{"formula": "surface dissociation step CH3CH(CH2)CH3* + * → CH3C(CH2)CH3* + H* on Al/Ir-terminated IrAl(110)", "xc": "harmonic transition-state theory on RPBE//rev-vdW-DF2", "log10 of the forward rate constant in s⁻¹ (200 °C)": 7.6, "log10 of the forward rate constant in s⁻¹ (300 °C)": 8.6, "log10 of the forward rate constant in s⁻¹ (400 °C)": 9.3, "log10 of the backward rate constant in s⁻¹ (300 °C, per site at unit coverages)": 4.9}
{"formula": "gas-phase reaction AlMe2(StBu) → AlMe2 + StBu", "xc": "a collision-limit estimate on r2SCAN-D4//PBE0-D3(BJ)", "remark": "not checked against measurements", "log10 of an upper bound on the high-pressure rate constant in s⁻¹ (200 °C)": -22.0, "log10 of an upper bound on the high-pressure rate constant in s⁻¹ (300 °C)": -14.8, "log10 of an upper bound on the high-pressure rate constant in s⁻¹ (400 °C)": -9.8}
{"formula": "wurtzite ZnO", "case": "N(O) center, charge 0, spin 1/2, about Cs symmetry, nucleus: Zn with 3 O at 1.96 to 1.98 Å and 1 N at 2.01 Å, 2.01 Å from the atom with the most spin", "xc": "HSE06", "remark": "its structure isn't quite that of the measured centre; the isotropic part lacks core polarization", "principal ⁶⁷Zn hyperfine value (smallest in size) [MHz]": -5.18, "principal ⁶⁷Zn hyperfine value (middle in size) [MHz]": -9.19, "principal ⁶⁷Zn hyperfine value (largest in size) [MHz]": 13.8}
{"formula": "amorphous Ta2O5 film surface with an areal OH density of 4.7/nm²", "case": "reaction Si(nPr)(OMe)3 → Si(nPr)(OMe)2* + OMe* (Si(nPr)(OMe)3 = trimethoxy(propyl)silane), 1.27 nm² cell, gas at 10 Pa", "xc": "transition-state theory on rev-vdW-DF2//r2SCAN+rVV10", "remark": "this method missed its lab check on sticking probabilities; one patch of a glass that a learned potential made; the slab has a lower form", "log10 of the rate constant of the reaction from the adsorbed state in s⁻¹ (250 °C)": 5.5}
{"formula": "polar orthorhombic (Pca21) HfO2 with Y on 12.5% of the cation sites and compensating vacancies on 3.12% of the O sites", "case": "(111) film at +2% biaxial strain, one quasi-random Hf28Y4O62 cell, single domain, axis 1 the long one and 3 along the polarization as counted from fluorite", "xc": "LDA", "remark": "not checked against measurements; the polar phase is strongly distorted; functionals disagree widely", "piezoelectric constant d33,f of a clamped film (along its normal) [pm/V]": 3.82}
{"formula": "Au(111) with 0.9×10¹⁴ cm⁻² Br adsorbed on the terrace", "case": "etch step *Au + *Br → AuBr(g) (the Au is an adatom, and takes Br from the terrace), 1.16 nm² cell", "xc": "r2SCAN+rVV10", "remark": "not checked against measurements; another form of the site takes a further ligand with no barrier", "reaction energy (to the separated products) [eV]": 2.58, "reaction energy (to the adsorbed products, before desorption) [eV]": -0.26}
{"formula": "Mg and Hf co-doped wurtzite AlN (4.17% and 4.17% of cation sites, respectively)", "case": "stress-free, one quasi-random Al44Mg2Hf2N48 cell, single domain", "xc": "r2SCAN+rVV10", "remark": "this method missed its lab check", "piezoelectric constant d33 [pm/V]": 6.8, "piezoelectric constant d31 [pm/V]": -2.7, "piezoelectric constant d15 [pm/V]": -2.7, "piezoelectric constant d33,f of a clamped film (along c) [pm/V]": 4.98}
{"formula": "β-phase Si3N4(0001) covered by 6.0 OH and 6.0 NH per nm²", "case": "reaction O-H* + HfCl4 → O-HfCl3* + HCl at a full inhibitor layer of bis(dimethylamino)dimethylsilane (bound by SiMe2(NMe2)2 + H* → SiC4H12N* + C2H7N; 2.0 per nm²), less one molecule per cell,, 1.50 nm² cell, gas at 10 Pa", "xc": "transition-state theory on HSE06-D3(BJ)//r2SCAN+rVV10", "remark": "not checked against measurements; from a constrained structure, not a true saddle; the slab has a lower form; with estimated vibrations", "log10 of the net rate per site in s⁻¹, ignoring competing reactions (150 °C)": -5.6, "log10 of the net rate per site in s⁻¹, ignoring competing reactions (250 °C)": -2.0, "log10 of the net rate per site in s⁻¹, ignoring competing reactions (350 °C)": 0.4}
{"formula": "Mg at the Σ11 (332) symmetric tilt grain boundary about [1-10] in bcc Mo", "case": "substituting for Mo 2.5 Å from the boundary plane, one solute atom per 0.93 nm²", "xc": "r2SCAN", "remark": "this method missed its lab check", "segregation energy from a substitutional site in bulk Mo (negative if bound) [eV]": -0.31}
{"formula": "Re(0001) with 1.0×10¹⁴ cm⁻² O adsorbed on the terrace", "case": "etch step *ReO2 + *O → ReO3(g) (the Re is an adatom, and takes O from the terrace), 1.05 nm² cell", "xc": "transition-state theory on RPBE//r2SCAN+rVV10", "remark": "not checked against measurements; a higher saddle may lie on the way; the products lie above the transition state", "log10 of the rate constant of crossing the barrier in s⁻¹ (25 °C)": -7.3, "log10 of the rate constant of crossing the barrier in s⁻¹ (250 °C)": 1.4, "log10 of the rate constant of crossing the barrier in s⁻¹ (600 °C)": 6.1}
{"formula": "monoclinic HfO2", "sg": "P21/c", "case": "Cu on Hf's site, charge 0, spin 1/2, about C1 symmetry, nucleus: O with 3 Hf at 2.07 to 2.15 Å, 2.66 Å from the atom with the most spin", "xc": "PBEsol on HSE06 geometries", "remark": "a lower, rearranged state exists", "isotropic ¹⁷O hyperfine coupling a [MHz]": -3.72, "axial ¹⁷O hyperfine coupling b (A∥ = a + 2b) [MHz]": -6.75, "quadrupole coupling eQVzz/h of ¹⁷O [MHz]": 0.99, "net spin on the atom (in its Voronoi cell) [electrons]": 0.042}
{"formula": "AlF3(ads) on Ir(111)", "xc": "rev-vdW-DF2", "zero-point energy change on adsorption [eV]": 0.02, "net Bader charge on the adsorbate [e]": 0.00, "work function change on adsorption (one adsorbate per 1.03 nm²) [eV]": 0.69, "highest harmonic wavenumber of the adsorbate [cm-1]": 835}
{"formula": "yttrium-doped tetragonal HfO2 (space group P42/nmc) with Y on 6.25% of its cation sites and compensating vacancies on 1.56% of its O sites", "case": "clamped to the polar phase's (001) plane at -1% biaxial strain, in its own lowest orientation, one quasi-random Hf30Y2O63 cell", "xc": "r2SCAN+rVV10", "effective coordination number of Y": 7.7, "mean bond length of Y [Å]": 2.306, "effective coordination number of Hf": 6.6, "mean bond length of Hf [Å]": 2.134, "effective coordination number of O": 3.4, "mean bond length of O [Å]": 2.142}
{"formula": "reaction SnF2I(g) → SnF2(g) + I(g)", "xc": "ωB97M-V//ωB97X-D3(BJ)", "remark": "not checked against measurements", "bond dissociation energy at 0 K [eV]": 0.44}
{"formula": "chlorine ingress at the θ-CuAl2(001) surface with Al termination", "case": "1.4 Cl atoms/nm², from its most stable site up to 2.15 Å deep to that 2.15 to 4.3 Å deep", "xc": "RPBE + harmonic transition-state theory on rescaled rev-vdW-DF2 geometries and vibrations", "remark": "not checked against measurements", "log10 of the rate constant in s⁻¹ (200 °C)": 5.9, "log10 of the rate constant in s⁻¹ (300 °C)": 7.1, "log10 of the rate constant in s⁻¹ (400 °C)": 7.9}
{"formula": "Ca and Hf co-doped wurtzite AlN (12.5% and 12.5% of cation sites, respectively)", "case": "stress-free, one quasi-random Al36Ca6Hf6N48 cell", "xc": "r2SCAN+rVV10", "mean Born effective charge of Al (perpendicular to c) [e]": 2.61, "mean Born effective charge of Al (along c) [e]": 2.73, "mean Born effective charge of Hf (perpendicular to c) [e]": 3.50, "mean Born effective charge of Hf (along c) [e]": 3.92, "mean Born effective charge of Ca (perpendicular to c) [e]": 2.13, "mean Born effective charge of Ca (along c) [e]": 2.21}
{"formula": "HfPtGa", "sg": "P-62c", "case": "r2SCAN structure", "xc": "r2SCAN", "product ρλ of resistivity and mean free path (constant mean free path, along a) [×10⁻¹⁶ Ω m²]": 84.6, "product ρλ of resistivity and mean free path (constant mean free path, along c) [×10⁻¹⁶ Ω m²]": 19.1, "product ρλ of resistivity and mean free path (constant mean free path, from the conductivity's mean over directions) [×10⁻¹⁶ Ω m²]": 39.5}
{"formula": "C2H2(ads) → 2 CH(ads) on CoSi2(111) with Si termination", "xc": "rev-vdW-DF2", "remark": "this method missed its lab check; the saddle has no imaginary mode on a rigid slab", "activation barrier from the adsorbed reactant [eV]": 2.08, "energy of the transition state relative to the gas-phase reactant [eV]": -0.41}
{"formula": "bare Ru(0001) slab", "case": "reaction Ru(EtCp)2 → C14H17Ru* + H* (by C-H scission; Ru(EtCp)2 = bis(ethylcyclopentadienyl)ruthenium) at a full inhibitor layer of pentanenitrile (bound by BuCN → C5H8N* + ½ H2; 2.5 per nm²), 1.57 nm² cell, gas at 10 Pa", "xc": "transition-state theory on rev-vdW-DF2//r2SCAN+rVV10", "remark": "not checked against measurements; an unconfirmed saddle; assumes that the H is carried off; with estimated vibrations", "log10 of the net rate per site in s⁻¹, ignoring competing reactions (150 °C)": -1.8, "log10 of the net rate per site in s⁻¹, ignoring competing reactions (250 °C)": -1.8, "log10 of the net rate per site in s⁻¹, ignoring competing reactions (350 °C)": -1.7}
{"formula": "gaseous Si(NCO)", "case": "name: (isocyanato)silicon", "xc": "ωB97X-D3(BJ)", "Hirshfeld charge on the Si atom [e]": 0.21, "Hirshfeld charge on the isocyanato ligand [e]": -0.21, "Hirshfeld spin population on the Si atom": 0.85, "Hirshfeld spin population on the isocyanato ligand": 0.15}
{"formula": "4H-SiC", "sg": "P63mc", "case": "Sb on Si's site, 4H polytype, hexagonal (h) Si site, charge +1, no free-carrier scattering, 1e20 defects/cm³, averaged over directions", "xc": "PBEsol (partly with r2SCAN force constants) + T-matrix and Boltzmann transport", "remark": "the same calculation in r2SCAN missed its lab check on dopants that give free carriers; the defect's scattering is probably a little low; from a small supercell, whose images affect the defect strongly", "lattice thermal conductivity at 200 K [W/(m K)]": 237, "lattice thermal conductivity at 400 K [W/(m K)]": 120, "lattice thermal conductivity at 600 K [W/(m K)]": 83.2}
{"formula": "TaSi2", "sg": "P6_222", "xc": "r2SCAN", "energy of formation [eV per atom]": -0.46, "experiment": "formation enthalpy -27.9 kcal/mol (298 K)"}
{"formula": "amorphous In-Ga-O with In:Ga = 3:1", "case": "In atom (bonded to 6 O; 3.92 Å from the defect) at an O vacancy holding one H (charge +1; as H on metal; the missing O was bonded to 1 In and 2 Ga; nearest metals Ga at 2.1 Å, In at 2.3 Å, Ga at 2.7 Å, Ga at 3.3 Å and In at 3.5 Å)", "xc": "r2SCAN", "remark": "not checked against measurements; a learned potential made the glass; without the cell's charged background, about 0.2 eV higher per unit of positive charge; with the core hole its sign may differ", "initial-state In 1s binding-energy shift (relative to its element's mean in the defect-free film) [eV]": 0.34, "initial-state In 1s binding-energy shift (relative to the same atom without the defect) [eV]": 0.14}
{"formula": "gas-phase reaction Se(tBu)Cl → SeCl + tBu", "xc": "a collision-limit estimate on ωB97M-V//PBE0-D3(BJ)", "remark": "not checked against measurements", "log10 of an upper bound on the high-pressure rate constant in s⁻¹ (200 °C)": -8.0, "log10 of an upper bound on the high-pressure rate constant in s⁻¹ (300 °C)": -3.3, "log10 of an upper bound on the high-pressure rate constant in s⁻¹ (400 °C)": 0.0}
{"formula": "B2 NiAl", "sg": "Pm-3m", "xc": "RPBE", "lattice constant a [Å]": 2.9167, "experiment": "a = 2.88 Å (CsCl type, 298 K)"}
{"formula": "Si3Ge (P-4m2) with As on 6.25% of the Ge sites (7.5×10²⁰ cm⁻³)", "case": "ordered alloy, periodic array of neutral dopants, at the undoped r2SCAN lattice, no spin-orbit coupling", "xc": "r2SCAN", "remark": "not checked against measurements", "number of free electrons per dopant": 1}
{"formula": "clean Si(001)-(2×1)", "case": "reaction SiH4(g) → SiH3* + H* (dissociative adsorption; SiH3 goes to the Si atom and H to the Ga atom) at the two atoms of one dimer (bare Si and bare Ga), 2.36 nm² cell", "xc": "transition-state theory on RPBE//r2SCAN+rVV10", "remark": "r2SCAN+rVV10 missed its lab check on barriers; a lower path may exist", "log10 of the rate of crossing the barrier in s⁻¹ (from the gas at 1 Torr, per free site, 400 °C)": -2.5, "log10 of the rate of crossing the barrier in s⁻¹ (from the gas at 1 Torr, per free site, 600 °C)": -1.1, "log10 of the rate of crossing the barrier in s⁻¹ (from the gas at 1 Torr, per free site, 800 °C)": -0.2, "log10 of the rate of crossing the barrier in s⁻¹ (from the gas at 1 Torr, per free site, 1000 °C)": 0.4}
{"formula": "gas-phase electron-impact dissociative ionization e + SnH2Cl2 → SnHCl2⁺ + H + 2e", "xc": "ωB97M-V//ωB97X-D3(BJ)", "remark": "not checked against measurements", "thermochemical threshold energy at 0 K [eV]": 11.25}
{"formula": "gaseous Ni(dmap)2", "case": "name: bis(1-dimethylamino-2-propoxo)nickel", "xc": "ωB97M-V//ωB97X-D3(BJ)", "ground-state spin multiplicity": 1}
{"formula": "loss of one H atom from adsorbed NH2 to the Co(0001) surface, leaving NH* and H*", "xc": "harmonic transition-state theory on RPBE//rev-vdW-DF2", "log10 of the forward rate constant in s⁻¹ (200 °C)": 6.1, "log10 of the forward rate constant in s⁻¹ (300 °C)": 7.3, "log10 of the forward rate constant in s⁻¹ (400 °C)": 8.1, "log10 of the backward rate constant in s⁻¹ (300 °C, per site at unit coverages)": 4.2}
{"formula": "TaC", "sg": "Fm-3m", "case": "vacancy-assisted Ru migration, on C's site, paired with a vacancy of C", "xc": "RPBE on r2SCAN geometries", "remark": "not checked against measurements; activation energies built on it missed their lab check", "migration barrier (in all three dimensions) [eV]": 2.54, "top of the highest hop in which the guest moves (above the lowest guest-vacancy pair) [eV]": 1.33}
{"formula": "reaction Rh(hfac)(CO)2(g) + 11/2 H2(g) → Rh(s) + CF3CHO(g) + 3 CO(g) + 2 CH4(g) + 3 HF(g)", "case": "hfac: hexafluoroacetylacetonate", "xc": "ωB97M-V with measured sublimation enthalpies", "remark": "this method missed its lab check", "reaction enthalpy at 298 K [eV]": -2.40}